{"formula": "LiH3F4", "sg": "#167", "xc": "DFT-r2SCAN", "mh* (ab plane) [m_e]": 8.1, "mh* (∥ c) [m_e]": 3.0}
{"formula": "La7Pt16", "sg": "I-42m", "xc": "DFT-r2SCAN", "mean atomic volume [Å^3/atom]": 20.7}
{"formula": "PbCa4S5", "sg": "#12", "xc": "DFT-r2SCAN", "hole mass 15° off the c-axis [m_e]": 1.4, "valence-band hole effective mass at an angle of 15° to the reciprocal axis a* [m_e]": 1.8, "effective hole mass parallel to b [m_e]": 3.1}
{"formula": "Rh5V2Ge", "sg": "#55", "xc": "DFT-r2SCAN", "mean atomic volume [Å^3/atom]": 13.6}
{"formula": "Rb2Mn2C12O12·2H2O", "sg": "P21/c", "xc": "r2SCAN+rVV10", "theoretical electronic band gap [eV]": 1.84}
{"formula": "BaSr8", "sg": "I4/mmm", "xc": "DFT-r2SCAN", "average QTAIM charge of Ba [e]": 0.46, "average QTAIM charge of Sr [e]": -0.06}
{"formula": "CoNdC2", "sg": "#9", "xc": "DFT-r2SCAN", "remark": "metallic, and in good metals electrons carry most of the heat", "Pugh's ratio B/G": 1.91, "longitudinal speed of sound [km/s]": 6.28, "transverse sound velocity [km/s]": 3.49, "average sound velocity [km/s]": 3.88, "Debye temperature θD [K]": 493, "minimum lattice thermal conductivity κ_min [W/(m K)]": 1.3}
{"formula": "FeMn7O10Cl3", "sg": "#225", "xc": "r2SCAN + SOC", "spin magnetization [T]": 0.78}
{"formula": "Cu3BaSe3", "sg": "#223", "xc": "DFT-r2SCAN", "11 component of the elastic stiffness tensor in Voigt notation [GPa]": 78.8, "12 component of the elastic stiffness tensor in Voigt notation [GPa]": 59.0, "44 component of the elastic stiffness tensor in Voigt notation [GPa]": 5.7}
{"formula": "Mg6Y5La", "sg": "#65", "xc": "DFT-r2SCAN", "average QTAIM charge of La [e]": 0.58, "average QTAIM charge of Y [e]": 0.99, "average QTAIM charge of Mg [e]": -0.92}
{"formula": "GaIr2Zr2", "sg": "#71", "xc": "DFT-r2SCAN", "electronic density of states at the Fermi level N(EF) [per eV per atom]": 0.72}
{"formula": "NpMn2Na3S6", "sg": "#12", "xc": "DFT-r2SCAN", "magnetic moment [μ_B/atom]": 1.00}